r²SCAN shifted to the HSE06 gap run on rhombohedral Cr3RhS6 [R-3] finished: refractive index for 589 nm light polarised normal to the c axis = 3.62, real part of the refractive index for E ∥ c at 589 nm = 3.63
r²SCAN+U shifted to the HSE06 gap run on orthorhombic MnO2Zn [Pna21] finished: refractive index n along [100] at λ = 589 nm = 2.08, index of refraction along b at a wavelength of 589 nm = 2.11, real part of the refractive index for E ∥ c at 589 nm = 2.09
r²SCAN+U+rVV10 shifted to the HSE06 gap run on trigonal Cl9Fe2Rb3 [P-3m1] finished: refractive index for 589 nm light polarised normal to the c axis = 2.03, real part of the refractive index for E ∥ c at 589 nm = 2.00
r²SCAN+rVV10 shifted to the HSE06 gap run on monoclinic C12H18BaN8O10 [C2] finished: RI at 589 nm (27° from the c axis) = 1.62, index of refraction along b at a wavelength of 589 nm = 1.72, refractive index for 589 nm light polarised at an angle of 41° to the a-axis = 1.78
r²SCAN shifted to the HSE06 gap+SOC run on Tl4BrCl3 [Pmmm] finished: refractive index n along [100] at λ = 589 nm = 2.54, index of refraction along b at a wavelength of 589 nm = 2.55, real part of the refractive index for E ∥ c at 589 nm = 2.54
r²SCAN+rVV10 shifted to the HSE06 gap run on C14H4Cl2N2O6 [P21/c] finished: refractive index for 589 nm light polarised at an angle of 47° to the a-axis = 1.72, index of refraction along b at a wavelength of 589 nm = 2.16, RI at 589 nm (41° from the c axis) = 2.18
r²SCAN shifted to the HSE06 gap run on monoclinic InIrO6Sr2 [C2/m] finished: RI at 589 nm (41° from the c axis) = 1.80, refractive index for 589 nm light polarised at an angle of 30° to the a-axis = 2.20, refractive index at 589 nm for light polarized at 30° to b = 2.42
r²SCAN+rVV10 shifted to the HSE06 gap run on rhombohedral Cs3PuS8Y3 [R-3m] finished: refractive index for 589 nm light polarised normal to the c axis = 2.41, real part of the refractive index for E ∥ c at 589 nm = 2.12
r²SCAN shifted to the HSE06 gap run on olivine-type CaYGaO4 [Pnma] finished: refractive index n along [100] at λ = 589 nm = 1.82, index of refraction along b at a wavelength of 589 nm = 1.83, real part of the refractive index for E ∥ c at 589 nm = 1.83
r²SCAN shifted to the HSE06 gap run on rhombohedral LiNa3S8U3 [R-3m] finished: refractive index for 589 nm light polarised normal to the c axis = 3.08, real part of the refractive index for E ∥ c at 589 nm = 2.15
r²SCAN shifted to the HSE06 gap run on monoclinic FInO4Se [C2/m] finished: RI at 589 nm (15° from the c axis) = 1.67, index of refraction along b at a wavelength of 589 nm = 1.69, refractive index for 589 nm light polarised at an angle of 43° to the a-axis = 1.71
r²SCAN+rVV10 shifted to the HSE06 gap run on monoclinic C14H18BrF2NO3 [P21] finished: refractive index for 589 nm light polarised at an angle of 44° to the a-axis = 1.56, index of refraction along b at a wavelength of 589 nm = 1.67, RI at 589 nm (38° from the c axis) = 1.73
r²SCAN+rVV10 shifted to the HSE06 gap run on CsNaTe [P4/nmm] finished: refractive index for 589 nm light polarised normal to the c axis = 2.19, real part of the refractive index for E ∥ c at 589 nm = 2.20
r²SCAN+rVV10 shifted to the HSE06 gap run on C7H8AgN3O4 [P-1] finished: refractive index for 589 nm light polarised at an angle of 36° to the a-axis = 1.70, refractive index at 589 nm for light polarized at 35° to b = 1.83, RI at 589 nm (43° from the c axis) = 2.02
r²SCAN+rVV10 shifted to the HSE06 gap run on monoclinic Cd2Cs2MgSe4 [C2/m] finished: RI at 589 nm (5° from the c axis) = 2.37, index of refraction along b at a wavelength of 589 nm = 2.39, refractive index at 589 nm nearly parallel to a* = 2.46
r²SCAN+rVV10 shifted to the HSE06 gap run on CmTe2O5Br [I4/mmm] finished: refractive index for 589 nm light polarised normal to the c axis = 2.59, real part of the refractive index for E ∥ c at 589 nm = 2.37
r²SCAN shifted to the HSE06 gap run on monoclinic FrNbO8P2 [C2/m] finished: RI at 589 nm (25° from the c axis) = 1.76, index of refraction along b at a wavelength of 589 nm = 1.77, refractive index for 589 nm light polarised at an angle of 28° to the a-axis = 1.80
r²SCAN shifted to the HSE06 gap run on rhombohedral CdK2O6Te2 [R-3m] finished: refractive index for 589 nm light polarised normal to the c axis = 1.94, real part of the refractive index for E ∥ c at 589 nm = 1.77
r²SCAN shifted to the HSE06 gap run on RbSc(AsO4)F [Pna21] finished: refractive index n along [100] at λ = 589 nm = 1.65, index of refraction along b at a wavelength of 589 nm = 1.66, real part of the refractive index for E ∥ c at 589 nm = 1.64
r²SCAN shifted to the HSE06 gap run on rhombohedral Cr3Mg2S8Ti [R-3m] finished: refractive index for 589 nm light polarised normal to the c axis = 2.31, real part of the refractive index for E ∥ c at 589 nm = 2.15
r²SCAN+U shifted to the HSE06 gap run on monoclinic CrO11P4 [P21/c] finished: index of refraction along b at a wavelength of 589 nm = 1.56, RI at 589 nm (17° from the c axis) = 1.59, refractive index for 589 nm light polarised at an angle of 33° to the a-axis = 1.60
r²SCAN+rVV10 shifted to the HSE06 gap run on trigonal Cl6DyRbSr [P-31c] finished: refractive index for 589 nm light polarised normal to the c axis = 1.64, real part of the refractive index for E ∥ c at 589 nm = 1.62
r²SCAN+rVV10 shifted to the HSE06 gap run on NaLaBr4 [P2/c] finished: refractive index for 589 nm light polarised at an angle of 34° to the a-axis = 1.80, index of refraction along b at a wavelength of 589 nm = 1.82, RI at 589 nm (33° from the c axis) = 1.85
r²SCAN shifted to the HSE06 gap run on hexagonal Al2H9Rb3 [P63/mmc] finished: refractive index for 589 nm light polarised normal to the c axis = 1.69, real part of the refractive index for E ∥ c at 589 nm = 1.73